First-principles data

* clean Si(100)-p(2×2) with buckled dimers, C atom (bonded to H and C, and to Si of the surface; one of 2 alike) of intact adsorbed C2H2, coverage 0.85 per nm²: r2SCAN on r2SCAN+rVV10 geometries (remark: less sure, as electrons probably drifted into a level that the hole pulls down) Bader charge of C (with the core hole, counting its charge) -1.43 e, adsorbate's gain of Bader electrons with the core hole (which overstates the charge transfer) 0.50
* InGaZnO4 (space group P2/m), S on O's site, with its cations ordered, on the O site with 2 Ga + 2 Zn neighbours at a mean 1.99 Å, net spin 1 μB at charge +3 and 0 μB at charge +2, in a metastable form at charge +3: HSE06 (remark: one charge is never the lowest (negative U); an unsure charge correction) transition level above valence band (+3/+2) 0.14 eV, transition level below conduction band (+3/+2) 2.88 eV
* an isolated pair of neutral Ni and La atoms, lowest electronic state found: scalar-relativistic r2SCAN energy of the next electron configuration found above the lowest (1.6 Å apart) 0.28 eV, energy of the next electron configuration found above the lowest (1.8 Å apart) 0.02 eV, energy of the next electron configuration found above the lowest (2 Å apart) 0.17 eV
* the reaction MoO2(NH)Br2* + H* → MoO2(NH)Br* + HBr* on Mo/N-terminated β-Mo2N(001): r2SCAN+rVV10//rev-vdW-DF2 (remark: the same calculation in rev-vdW-DF2 missed its lab check; close to its periodic image, so may depend on the cell's size; only an estimate, as no saddle converged) activation barrier from the separately adsorbed reactants 1.66 eV